DFT results

Si2H6 adsorbed on a silicon-terminated TaSi2(10-12) slab precovered with 6.5 iodine atoms per nm², slab cell with a surface area of 1.53 nm² | r2SCAN+rVV10//rev-vdW-DF2 (remark: the search may have missed a lower arrangement of the layer; a rough estimate, and no saddle; the path's top lies elsewhere) | E_pen through the adlayer (relative to the gas phase) 1.17 eV
MoO2Cl2 on Cl/Mo(110) at an Cl precoverage of 8.0 atoms/nm², slab cell with a surface area of 1.12 nm² | rev-vdW-DF2 (remark: a rough estimate, and no saddle; the path's top lies elsewhere) | E_pen through the adlayer (relative to the gas phase) 0.12 eV
Ru(C2H5)Cp(CO)2 adsorbed on Ru(0001) precovered with 10.1 O per nm², 1.59 nm² cell | rev-vdW-DF2 (remark: a rough estimate, and no saddle; the path's top lies elsewhere) | E_pen through the adlayer (relative to the gas phase) 0.64 eV
Al(C2H5)3* on Al-terminated θ-CuAl2(001) precovered by C2H5* at 6.2 nm⁻², slab cell with a surface area of 1.46 nm² | optB88-vdW//rev-vdW-DF2 (remark: a rough estimate, and no saddle; the path's top lies elsewhere) | E_pen through the adlayer (relative to the gas phase) 0.94 eV
adsorbed TiCl4 on the silicon-terminated (111) surface of C54-phase TiSi2 already bearing 10.3 chlorine adatoms per square nanometer, slab cell with a surface area of 1.36 nm² | optB88-vdW//rev-vdW-DF2 (remark: may include a further rebuilding of the surface; a rough estimate, and no saddle; the path's top lies elsewhere) | E_pen through the adlayer (relative to the gas phase) 0.54 eV